{"formula": "monoclinic hafnium dioxide", "sg": "P21/c", "case": "vacancy–Sn complex (V_O–Sn_Hf), charge -1, spin 1/2, on the O site with 3 Hf at a mean 2.08 Å, about C1 symmetry", "xc": "DD-PBE0 on HSE06 geometries", "net spin on all the Hf atoms [electrons]": 0.28, "net spin on all the O atoms [electrons]": 0.35, "net spin on all the Sn atoms [electrons]": 0.38}
{"formula": "tetragonal P42/nmc phase of ZrO2 with 12.5% Ce on cation sites, the dopants filling neighbouring cation planes one after another, planes normal to the polar phase's c axis", "case": "stress-free, Zr28Ce4O64 cell", "xc": "r2SCAN+rVV10", "remark": "this method missed its lab check", "mean static permittivity (at fixed strain)": 46.7, "lowest principal static permittivity (at fixed strain)": 20.8, "middle principal static permittivity (at fixed strain)": 55.6, "highest principal static permittivity (at fixed strain)": 63.6}
{"formula": "gaseous PH2Me", "case": "name: methylphosphine", "xc": "ωB97M-V//ωB97X-D3(BJ)", "change in the cation's energy on relaxing from the neutral's geometry [eV]": -0.68}
{"formula": "zinc(II) oxide", "case": "Y on the Zn site (Y_Zn), in the growth that favours it most, with chemical potentials relative to the elements of -4.76 eV for Y and 0 eV for Zn", "xc": "r2SCAN with HSE06 band edges", "remark": "not checked against measurements", "formation energy with Fermi level at valence band top (charge +1) [eV]": -1.47, "formation energy with Fermi level in mid gap [eV]": -0.20}